First-principles data

Compound  Symmetry  System  Theory  Remark  Isotropic ⁴⁷Ti hyperfine coupling a [MHz]  Axial ⁴⁷Ti hyperfine coupling b (A∥ = a + 2b) [MHz]  Quadrupole coupling eQVzz/h of ⁴⁷Ti [MHz]  Net spin on the atom (in its Voronoi cell) [electrons]
rutile TiO2  P42/mnm  F on O's site next to Mg on Ti's site, charge 0, spin 1/2, about C1 symmetry, nucleus: Ti with 5 O at 1.81 to 2.06 Å and 1 F at 2.09 Å, 2.06 Å from the atom with the most spin  DD-PBE0 on HSE06 geometries  this charge is never the stable one  3.33  -0.22  19.2  -0.023